Simulation summary

## MgSSeZn in P3m1, +2.4% (0001) biaxial strain, out-of-plane dimension fixed
GLLB-SC results
directional harmonic mean hole mass ⟨1/mh*⟩⁻¹: 0.409 m_0